First-principles data

Task: estimate the ωB97X-D3(BJ) result for gaseous SiBr3I⁻ (doublet, anion of: tribromoiodosilane).
Answer: ZPE 0.103 eV, ω_min (harmonic) 48 cm⁻¹ and maximum harmonic wavenumber ν̃_max 407 cm⁻¹

Task: estimate the ωB97X-D3(BJ) result for gaseous Ti(MeCp)I3⁺ (doublet, rearranged, cation of: triiodo(methylcyclopentadienyl)titanium).
Answer: ZPE 3.172 eV